Calculated properties

According to r²SCAN, a substitutional lutetium impurity at the hafnium site next to a substitutional scandium impurity at the hafnium site (Lu_Hf–Sc_Hf) in m-hafnium oxide (most stable geometry for each charge state) (remark: the pair may not be bound; its two charges lie on unlike sites or axes; not checked against measurements) has a transition level above valence band (0/-2) of 0.12 eV, a pressure coefficient of the transition level's height above the valence band (0/-2) of -2 meV/GPa and a pressure coefficient of the transition level's depth below the conduction band (0/-2) of 7 meV/GPa.

At the harmonic transition-state theory on r2SCAN+rVV10//rev-vdW-DF2 level, the reaction Rh(EtCp)(CO)2* + O* → Rh(EtCp)(CO)* + CO2* on Rh(111) precovered with 7.6 O per nm² (periodic surface cell of 1.57 square nanometres) (remark: the same calculation in rev-vdW-DF2 missed its lab check on clean surfaces' barriers; the layer rearranges into a higher form than its reference, and a lower one may exist; the layer has a lower arrangement that the search missed; the search may have missed a lower arrangement of the layer; the slab's lower magnetic state isn't used; may be too fast, as any rise to the separated fragments isn't counted) shows a log10 of the forward rate constant in s⁻¹ (200 °C, per site at unit coverages) of 1.7, a log10 of the forward rate constant in s⁻¹ (300 °C, per site at unit coverages) of 3.6 and a log10 of the forward rate constant in s⁻¹ (400 °C, per site at unit coverages) of 4.9.

According to ωB97M-V/SMD//B3LYP-D4, the aqueous GeH(SiH3)2-OH + F⁻ reaction (Ge–O cleavage, SiGe cluster model) (3 additional explicit water molecules, 1 M etchant, associative mechanism) (remark: this method missed its lab check; the change with temperature is unreliable; rough, as its top isn't a saddle) has a Gibbs energy barrier at 80 °C (largest rise from the reactants or any minimum reached first) of 98.1 kJ/mol and a log10 of the Eyring rate per bond in s⁻¹ (80 °C, 1 mol/L of etchant) of -1.6.

At the rev-vdW-DF2 level, Ni(acac)2 adsorbed on Ni/Si-terminated NiSi(111) precovered with 3.9 CH3 per nm² (1.54 nm² cell, acac: acetylacetonate) shows a shortest bond from adsorbate C to surface Si of 1.96 Å, a shortest bond from adsorbate O to surface Si of 1.80 Å, a shortest bond from adsorbate C to surface Ni of 2.20 Å, a longest C-C bond length within the adsorbate of 1.52 Å, a longest Ni-O bond length within the adsorbate of 1.94 Å and a longest C-O bond length within the adsorbate of 1.46 Å.